hydroxylated α-Al2O3(0001) surface with 15.3 bridging OH groups per nm², band of the antisymmetric deformation of CH3 bonded to N (mixed with the antisymmetric deformation of CH3 bonded to Si; 4 modes per cell) at the reacting site after the step O-H* + SiMe2(NMe2)2 → O-SiMe2(NMe2)* + HNMe2, 1.4 nm² cell by r²SCAN+rVV10 (remark: such values missed their lab check in r2SCAN+rVV10; the product may have lower forms) -> harmonic vibrational frequency of the band's lowest mode 1473 cm^-1, upper end of the band's harmonic frequency range 1509 cm^-1, harmonic infrared absorption frequency for surface-normal polarisation 1500 cm^-1, harmonic wavenumber for an electric field parallel to the surface 1489 cm^-1
β-Si3N4(0001) with 6.0 NH2/nm² and 6.0 NH/nm², band of the antisymmetric deformation of CH3 bonded to Si (4 modes per cell) at the reacting site after the step N-H* + SiMe2(NMe2)2 → N-SiMe2(NMe2)* + HNMe2, 1.5 nm² cell by r²SCAN+rVV10 (remark: such values missed their lab check in r2SCAN+rVV10; the product may have lower forms) -> harmonic vibrational frequency of the band's lowest mode 1439 cm^-1, upper end of the band's harmonic frequency range 1464 cm^-1
bare AlN(10-10), band of the antisymmetric deformation of CH3 bonded to N (the higher in wavenumber of 2 such; 2 modes per cell) at the reacting site after the step SiMe3(NMe2) → SiMe3* + NMe2*, 0.9 nm² cell by r²SCAN+rVV10 (remark: the product may have lower forms) -> harmonic vibrational frequency of the band's lowest mode 1480 cm^-1, upper end of the band's harmonic frequency range 1498 cm^-1
amorphous SiO2 surface model (OH coverage = 4.1 nm⁻²), band of the C-H stretch of CH3 bonded to N (the higher in wavenumber of 2 such; 3 modes per cell) at the reacting site after the step O-H* + SiMe2(NMe2)2 → O-SiMe(NMe2)2* + CH4, 1.5 nm² cell by r²SCAN+rVV10 (remark: such values missed their lab check in r2SCAN+rVV10; one small patch, and a learned potential made the glass; the product may have lower forms) -> harmonic vibrational frequency of the band's lowest mode 3041 cm^-1, upper end of the band's harmonic frequency range 3050 cm^-1
adsorbate-free Si(001)-(2x1), band of the bend of SiH bonded to Ge and two Si (2 modes per cell) at the reacting site after the step Si2H6(g) → Si2H5* + H* (at the two atoms of one dimer (bare Si and bare Ge)), 2.4 nm² cell by r²SCAN+rVV10 (remark: the product may have lower forms) -> harmonic vibrational frequency of the band's lowest mode 605 cm^-1, upper end of the band's harmonic frequency range 626 cm^-1
(3 OH + H2O)/GaN(0001) with one adsorbate atop every surface Ga, band of the rock of OH2 bonded to Ga (3 modes per cell), 1.0 nm² cell by r²SCAN+rVV10 (remark: the slab has an unscreened polarization field) -> harmonic vibrational frequency of the band's lowest mode 1131 cm^-1, upper end of the band's harmonic frequency range 1168 cm^-1, harmonic infrared absorption frequency for surface-normal polarisation 1144 cm^-1, harmonic wavenumber for an electric field parallel to the surface 1154 cm^-1
hydroxylated monoclinic HfO2(-111), with 2.3 terminal OH and 2.3 bridging OH per nm², band of the bend of OH bonded to two Hf (the lower in wavenumber of 2 such; 2 modes per cell) at the reacting site before the step O-H* + MoO2Cl2 → O-MoO2Cl* + HCl, 1.3 nm² cell by r²SCAN+rVV10 (remark: such values missed their lab check in r2SCAN+rVV10) -> harmonic vibrational frequency of the band's lowest mode 923 cm^-1, upper end of the band's harmonic frequency range 943 cm^-1
hydroxylated MgO(111), with 13.1 bridging OH per nm², band of the bend of OH bonded to three Mg (the higher in wavenumber of 2 such; 4 modes per cell) at the reacting site after the step O-H* + HfCl4 → O-HfCl3* + HCl, 0.9 nm² cell by r²SCAN+rVV10 (remark: such values missed their lab check in r2SCAN+rVV10; the product may have lower forms) -> harmonic vibrational frequency of the band's lowest mode 736 cm^-1, upper end of the band's harmonic frequency range 753 cm^-1, harmonic infrared absorption frequency for surface-normal polarisation 750 cm^-1, harmonic wavenumber for an electric field parallel to the surface 744 cm^-1
Ge(110) slab with H atoms on the remaining surface sites, band of the antisymmetric deformation of SiH3 bonded to Ge (2 modes per cell) at the reacting site before the step SiH3* → SiH* + H2(g) (at two bonded surface atoms (Ge-SiH3 and Ge-H)), 1.4 nm² cell by r²SCAN+rVV10 -> harmonic vibrational frequency of the band's lowest mode 934 cm^-1, upper end of the band's harmonic frequency range 942 cm^-1
H-terminated Si0.5Ge0.5(100)-(2×1) (one H per dimer atom), band of the bend of GeH bonded to two Ge and Si (mixed with the bend of GeH bonded to Ge and two Si; 2 modes per cell), 1.2 nm² cell by r²SCAN+rVV10 (remark: one random arrangement of the alloy) -> harmonic vibrational frequency of the band's lowest mode 553 cm^-1, upper end of the band's harmonic frequency range 565 cm^-1
hydrogen-covered (0001) face of 4H-SiC with bilayer-height steps, band of the bend of SiH bonded to three C (2 modes per cell) at the reacting site before the step H* + H* → H2(g) (at an atom of a step's edge and the lower terrace's nearest (C-H and Si-H); with very narrow terraces), 2.6 nm² cell by r²SCAN+rVV10 (remark: less sure, as it couples to atoms that were held) -> harmonic vibrational frequency of the band's lowest mode 807 cm^-1, upper end of the band's harmonic frequency range 813 cm^-1